DFT results

DD-RSH-CAM with spin-orbit coupling gives CaSn3S4 in Pm, #6 a theoretical DD-RSH-CAM Eg(min. direct) − Eg(fundamental) of 0.19 eV.

r2SCAN+U+rVV10 predicts that the (021) face of post-perovskite Fe2O3 in Cmcm, #63 has a surface energy σ of 1.45 J/m^2. In the lab, Fe2O3 (haematite, R-3c) shows a mean surface energy of 1.357 J/m² (surface free energy in vacuo).

r2SCANh predicts that HfBe8Sn7As16 in I-4, #82 has a V/N of 22.1 Å^3/atom.

r2SCAN predicts that Tl16Hg7TcTe16 in P1, #1 has a theoretical Eg^dir of 0.58 eV.

r2SCAN gives the (112) surface of Pt3Ge in I4/mcm a surface energy σ of 1.52 J/m^2.

r2SCAN+rVV10 predicts that Sr2SiS4 in P21/m, #11 has a smallest splitting between the lowest and next conduction bands near the conduction band minimum of 0.37 eV, a m*e along the lightest axis of 0.54 m₀, a heaviest principal electron mass of 1.69 m₀, a magnitude of the exchange splitting of the conduction band edge of 0.00 eV, a vertical energy gap from the conduction band edge to the next band up of 0.46 eV and a minimum VB1–VB2 splitting over states near the VBM of 0.06 eV.

r2SCAN gives the neutral O vacancy in LN-type ZnSnO3 a net magnetic moment of the vacancy supercell relative to the pristine supercell of 0.00 μ_B.

PBEsol predicts that SrIn2Bi2 in P63/mmc has a D_calc of 6.91 g/cm3, an energy above the lowest-energy combination of other phases of 43 meV/atom and a N(EF) of 0.06 per eV per atom.

r2SCAN predicts that NaAuGe in Imm2, #44 has a net magnetization of 0.00 μB per atom.

r2SCAN predicts that Cu8AuGa7O16 in P1, #1 has a V/N of 12.5 Å^3/atom.

an optimally tuned hybrid with spin-orbit coupling predicts that Mg2CdZn2Te5 in C2 has a theoretical Eg of 2.85 eV.

evGW0 from r2SCAN predicts that Ba2Y2O5 in C2/m, #12 has an evGW0 direct band gap of 5.23 eV.

a hydrogen-like model (on r2SCAN's band mass) predicts that W at the Ta position in pyrochlore Cd2Ta2O7 (remark: a hydrogen-like estimate) has a HSE06 donor charge transition level below the conduction band minimum of 0.00 eV and a depth of the deepest CTL from the closest band edge (HSE06 hybrid functional) of 0.00 eV.

r2SCAN gives Tm5Rh4Si10 in P4/mbm a formation enthalpy of -0.92 eV atom⁻¹.

r2SCAN+rVV10 gives cubic perovskite CsCaCl3 in Pm-3m a net magnetization of 0.00 μB per atom.

HSE06 gives BiInS2 in P21/m, #11 a V/N of 26.9 Å^3/atom.

r2SCAN predicts that Fe7Ir in Im-3m, #229 has a minimum anti-site pair energy of 0.12 eV.

r2SCAN predicts that Zn2SnGeN4 in Pmn21, #31 has an ε_elec from r2SCAN of 6.29.

r2SCAN gives TmFe4Si2 in Pnnm, #58 (remark: 4f moments left out; the magnetic order is undecided) a largest atomic magnetic moment of 2.53 μ_B, a magnetic polarization J of 1.08 T, an abs(P(EF)) of 33 % and an energy by which FM order is favored over the best competing order of 1 meV per magnetic atom.

r2SCAN+rVV10, against HSE06's band edges gives an interstitial Cl atom in 3R-MoSe2 an EC − ED of 0.90 eV, an acceptor charge transition level referenced to the VBM of 0.51 eV and a deepest defect energy level (above the VBM or below the CBM, whichever is closer) of 0.51 eV.

DD-r2SCANH with spin-orbit coupling predicts that Hf7Ti(CN2)16 in C2, #5 has a theoretical Eg of 3.80 eV.

r2SCAN gives the (10-11) surface of Hf2Ni3Si in P63/mmc (no spin) a surface energy σ of 2.35 J/m^2.

HSE06 gives Ag16Ga15AlSe24S8 in P1, #1 a theoretical Eg of 1.64 eV.

r2SCAN predicts that Ca2Ir in Fm-3m has a net magnetization of 0.00 μB per atom.